Computed values

Zn2SiAs3 (Cm) by r2SCAN meta-GGA -> DOS within ~0.2 eV of E_F 0.183 states/eV per atom
FrKNaAuTe2 (P3m1) by PET-MAD-S 1.6 (machine-learned potential) -> bulk modulus B 22 GPa
ordered ZrSe1.5Te0.5 (C2/m), ε_[010] = +0.5%, uniaxial by rev-vdW-DF2 -> DOS within ~0.4 eV of E_F 0.230 states/eV per atom, strain energy E_s 0.107 meV atom⁻¹, applied uniaxial stress (σ > 0 for tension) 0.379 GPa
BaLaMnRuO6 (I-4) by r2SCAN meta-GGA -> formation energy per atom -2.52 eV atom⁻¹
ordered Sr0.5Ca0.5AgO2 (C2/m) by HSE06 hybrid DFT -> calculated energy band gap 1.57 eV
LiLu2FeO6 (R-3), 120-degree spiral spin configuration by DFT (PBEsol) -> average nearest-neighbour interatomic distance 1.918 Å
NaGaGeO4 (I-4) by PBEsol+D3(BJ) (remark: doubtful: it relaxed to a cell whose proportions differ from the given one's by over 8%) -> lowest q = 0 optical phonon frequency ν_opt (minus sign if imaginary) 152.7 1/cm
Al2Ga2SSe5 (Cm) by PBE0 -> calculated energy band gap 2.02 eV